{"formula": "adsorbate-free Co (0001) facet", "case": "surface Co atom (bonded to 9 Co; level with the surface's top heavy atom; one of 16 alike)", "xc": "r2SCAN ΔSCF on r2SCAN+rVV10 geometries", "remark": "its calibration, in a metal, may not carry over; about the mean of a spin-split line", "core-level Co 2p3/2 binding energy (from the Fermi level, calibrated to one measured line) [eV]": 778.28}
{"formula": "W", "sg": "Im-3m", "case": "one chlorine atom captured by a single vacancy", "xc": "r²SCAN", "remark": "not checked against measurements", "log10 of the vacancies per host atom needed to trap half of the Cl (100 °C)": -101.6, "log10 of the vacancies per host atom needed to trap half of the Cl (400 °C)": -56.8, "log10 of the vacancies per host atom needed to trap half of the Cl (800 °C)": -36.0}